Simulation summary

formula; functional; result
palladium homoepitaxy on the (100) surface with +2% lattice strain, a growth temperature of 430 K and a growth rate of 0.3 ML/s; VASP (PBE); "energy barrier for adatom migration on a terrace 0.761 eV; downward interlayer diffusion barrier 0.899 eV; log10 of the island density in cm⁻² 12.79; bare seed fraction at 1 ML 29.2 %; atoms entering the seed layer via the exchange mechanism 0.0 %"
Cu/Rh(100) (T = 320 K, F = 0.003 ML/s); VASP (PBE); "energy barrier for adatom migration on a terrace 0.561 eV; downward interlayer diffusion barrier 0.402 eV; log10 of the island density in cm⁻² 12.41; bare seed fraction at 1 ML 7.80 %; atoms entering the seed layer via the exchange mechanism 0.0 %"
Rh(100) surface at 490 K under an incident Rh flux of 0.03 ML/s; VASP (PBE); "energy barrier for adatom migration on a terrace 0.800 eV; downward interlayer diffusion barrier 1.03 eV; log10 of the island density in cm⁻² 12.54; bare seed fraction at 1 ML 31.1 %; atoms entering the seed layer via the exchange mechanism 0.0 %"
Au film grown at 260 K and 0.003 ML/s on the Pd(100) substrate strained by −2%; DFT (PBE); "energy barrier for adatom migration on a terrace 0.553 eV; downward interlayer diffusion barrier 0.483 eV"